DFT results

Calculations on Ag₈Cu (No. 12) with DFT (r2SCAN) yield an interband ε2 (0.5 eV) of 11, an interband ε2 (0.75 eV) of 2.8, an interband ε2 (1 eV) of 1.1, an interband ε2 (1.25 eV) of 0.58, an interband ε2 (1.5 eV) of 0.33 and an interband ε2 (2 eV) of 0.31.
With DFT (r2SCAN), we obtain for NO₂SnY (No. 185) a mean Bader charge (Y) of 2.23 e, a mean Bader charge (Sn) of 2.26 e, a mean Bader charge (O) of -1.42 e and a mean Bader charge (N) of -1.65 e.